compound  space group  case  method  remark  Fermi contact term for ⁶⁹Ga [MHz]  Ga-69 dipolar hyperfine constant A<sub>dip</sub> (A∥ = A<sub>iso</sub> + 2A_dip) [MHz]
wurtzite GaN  P63mc  B on Ga's site next to Mn on Ga's site, charge +1, spin 3/2, about C1 symmetry, nucleus: Ga with 4 N at 1.93 to 2.01 Å, 3.17 Å from the atom with the most spin  PBEsol on HSE06 geometries  the isotropic part lacks core polarization  19.9  1.45